compound, space group, case, theory, remark, result
(11-20) GaAlPSb surface, R3m, 6.2 Å film, DFT-PBE, -, valence band maximum below the vacuum level 5.03 eV
CsRbGa2S4, C2, -, DFT-HSE06, -, calculated widest band gap in the vicinity of the Fermi level 4.054 eV; calculated energy gap between occupied and unoccupied states 4.054 eV
Zr2Pt2SeS7, -, two-dimensional (2D) nanosheet, DFT-PBEsol, doubtful, valence band maximum below the vacuum level 6.23 eV
(110) zinc-blende BeS surface, F-43m, 10.3 Å film, DFT-r2SCAN, -, valence band maximum below the vacuum level 6.77 eV
RbO, Immm, "(010) surface, 11.9 Å film", DFT-PBEsol, -, surface formation energy 0.27 J m⁻²
Cu2GaAlS4, I-4, "neutral Cu antisite on the Ga site, 32-atom cell", PBEsol+D3, -, calculated widest band gap in the vicinity of the Fermi level 1.095 eV; calculated energy gap between occupied and unoccupied states 0.000 eV
TiNb4AlC2, P-6m2, "(11-20) surface, 4.6 Å film", vdW-DF-cx, doubtful: it includes the strain energy of another functional's geometry, surface formation energy 2.95 J m⁻²
(100) ZrCuSi2 surface, P4/nmm, 3.7 Å film, RPBE, -, work function φ 4.47 eV